First-principles data

At the DFT (r2SCAN) level, the rock-salt TiN(001) / hcp Ru(0001) junction (listed bottom to top, common cell with 11:16 surface unit cells, peak strain 1.5%, successive crystals' close-packed directions rotated 4°) (remark: an idealized interface; a lower structure may exist) shows a net Bader charge per unit area on the bottom TiN layer of 1.2 e/nm² and a net Bader charge per unit area of the upper Ru of -1.2 e/nm².